Simulation summary

I(Se) in ordered InTe₀.₅Se₀.₅ (space group Cm) (1 out of 9) was studied in DFT-LDA, where its calculated largest gap near E_F equals 0.349 eV and its calculated gap between the highest occupied and lowest unoccupied levels equals 0.000 eV.

Within DFT (r2SCAN), RbTlIn₂I₂Cl₂ (space group P2/m) (remark: doubtful) is found to have an orientationally averaged effective hole mass (harmonic average) of 0.409 m_0.

Within DFT (PBEsol), In(Au) in PdAuO₂ (space group P6₃/mmc) (1 out of 8) is found to have an electronic DOS in a window of about ±0.4 eV centered on the Fermi energy of 0.582 states/eV per atom.

Ta substituting for Sc (8-fold site) in YSc4Ir5 (space group P4/mmm) (1 in 16) was studied in SOGGA11, where its energy of substitution equals 0.74 eV.

Within DFT (PBEsol), CaHgI₂(112̄0) surface (space group R3̄m) (6.6 Å thin film) is found to have an electron affinity (EA) of 2.44 eV.

Within DFT (PBEsol), Ge(Ga) in a sheet of HgGaTeI (1 out of 9) is found to have a calculated largest gap near E_F of 0.979 eV and a calculated gap between the highest occupied and lowest unoccupied levels of 0.000 eV.

Within TM, Au₆Ag₂Ge(110) surface (space group Cmmm) (13.8 Å thin film) is found to have a calculated bandgap of 0.00 eV.

Within DFT (PBEsol), Pd(Au) in NaAuGe (space group Imm2) (1 out of 8) is found to have an energy of substitution of 0.07 eV.

Within DFT (PBEsol), Sc(Zr) in ZrMnFeP₂ (space group I4̄m2) (1 out of 5) is found to have an electronic DOS in a window of about ±0.4 eV centered on the Fermi energy of 0.660 states/eV per atom.

Within DFT (PBEsol), a neutral Al-on-As antisite in GaAl3As2Sb2 (space group P-4m2) (32-atom cell) is found to have a calculated largest gap near E_F of 0.478 eV and a calculated gap between the highest occupied and lowest unoccupied levels of 0.000 eV.

Within hybrid DFT (HSE06), Ba₆TiO₈ (space group Fm3̄m) is found to have a density ρ of 5.544 g cm⁻³, a mean nearest-neighbour (NN) spacing of 2.372 angstrom, an a-axis lattice constant of 10.62 angstrom and an average distance between Ba and its 6 nearest neighbours of 2.701 angstrom.

Ga₃Al₄As₇ (space group R3) was studied in CAM-B3LYP, where its calculated largest gap near E_F equals 4.595 eV and its calculated gap between the highest occupied and lowest unoccupied levels equals 4.595 eV.

Within r2SCAN+SOC, neutral Au(Pd) in PdAuBi₆ (space group R3̄) (32-atom cell, chemical potentials of the pure elements) (remark: doubtful: it includes the strain energy of another functional's geometry) is found to have an E_form of 0.51 eV.

Within DFT (r2SCAN), Pd(Ni) in FeNiZn₂ (space group P4/mmm) (1 out of 8) is found to have an electronic DOS in a window of about ±0.4 eV centered on the Fermi energy of 0.486 states/eV per atom, a spin polarisation near the Fermi level of -37.48 %, a total spin magnetic moment of the cell of 20.12 Bohr magnetons and a largest atomic spin magnetic moment of 2.832 Bohr magnetons.

Within r2SCAN-L, neutral V(Zr) (13-fold site) in Sc₃ZrO (space group Cm) (30-atom cell, chemical potentials of the pure elements) (remark: doubtful: it includes the strain energy of another functional's geometry) is found to have an E_form of 2.04 eV.

The (010) surface of Al4CO4 (space group Cmc21) (8.6 Å film) was studied in DFT (r2SCAN), where its γ_surf equals 2.75 J m-2.